| crystal | space group | functional | remark | electron band mass [m_0] |
|---|---|---|---|---|
| geikielite (TiMgO3) | R-3 | DFT (PBE) | doubtful | 3.64 |
| GaScLa2O6 | P4/mmm | DFT (PBEsol) | - | 0.59 |